At the r2SCAN+rVV10 level, SrY5Te6 (space group No. 12) shows an ε2 at 0.5 eV excluding the intraband (Drude) term of 54, an ε2 at 0.75 eV excluding the intraband (Drude) term of 11, an ε2 at 1 eV excluding the intraband (Drude) term of 4.1, an ε2 at 1.25 eV excluding the intraband (Drude) term of 2.6, an ε2 at 1.5 eV excluding the intraband (Drude) term of 2.2 and an ε2 at 2 eV excluding the intraband (Drude) term of 2.2.
At the r2SCAN+rVV10 level, Hg3CdH4 (space group Immm) shows a theoretical bandgap of 0.0 eV.